Formula  Symmetry  Case  Method  Remark  Result
Fe2TeSeS2  No. 6  +1% biaxial strain in the (100) plane  DFT-r2SCAN  -  longest Se bond length in the first coordination shell 2.579 Å; (100) out-of-plane strain -0.613 %
HfTaSeTe3  No. 6  -2% biaxial strain in the (001) plane  r2SCAN+rVV10  -  longest Se bond length in the first coordination shell 2.626 Å; (001) out-of-plane strain 1.170 %
Cd8Mg2SeSTe8  No. 1  -  DFT-r2SCAN  -  longest Se bond length in the first coordination shell 2.722 Å
Mg4SSe3  No. 38  +2.4% biaxial strain in the (001) plane  DFT-HSE06  -  longest Se bond length in the first coordination shell 2.592 Å; (001) out-of-plane strain -3.463 %
Se3Te2  No. 9  +3.6% biaxial strain in the (001) plane  rev-vdW-DF2  -  longest Se bond length in the first coordination shell 2.640 Å; (001) out-of-plane strain -1.311 %
C14H8Se2  No. 14  -1% biaxial strain in the (100) plane  r2SCAN+D3(BJ)  -  longest Se bond length in the first coordination shell 1.883 Å
orthorhombic bismuth selenide  -  -1.5% biaxial strain in the (001) plane  DFT-r2SCAN  -  longest Se bond length in the first coordination shell 3.204 Å; (001) out-of-plane strain 0.999 %
Sc2S2Se  No. 71  -  DFT-HSE06  -  longest Se bond length in the first coordination shell 2.698 Å
WMo3S6Se2  No. 44  at 2 GPa  r2SCAN+D3(BJ)  -  longest Se bond length in the first coordination shell 2.516 Å; volume change -3.641 %
Y7In2Se3  No. 12  +1.5% biaxial strain in the (001) plane  DFT-r2SCAN  -  longest Se bond length in the first coordination shell 2.929 Å; (001) out-of-plane strain -1.361 %
SbSe2  No. 12  +2% biaxial strain in the (001) plane, other dimensions held  HSE06+D3  doubtful: the result may have an error that comes from the set-up or the analysis  longest Se bond length in the first coordination shell 2.898 Å
SnGe2SSe5  No. 8  +0.8% biaxial strain in the (001) plane  HSE06+D3  -  longest Se bond length in the first coordination shell 2.694 Å; (001) out-of-plane strain -0.598 %
Rb2Ag2ZrSe4  C222  at 1 GPa  DFT-HSE06  -  longest Se bond length in the first coordination shell 2.677 Å; volume change -4.364 %
β-SnSe  Cmcm  -1% uniaxial strain along [001]  r2SCAN+rVV10  -  longest Se bond length in the first coordination shell 3.002 Å; mean strain normal to the load axis 0.275 %
C14N2H6SeS  No. 1  at 1.5 GPa  r2SCAN+D3(BJ)  -  longest Se bond length in the first coordination shell 1.902 Å; volume change -9.030 %
GaSbSe  No. 8  at 1 GPa  r2SCAN+rVV10  -  longest Se bond length in the first coordination shell 2.478 Å; volume change -3.719 %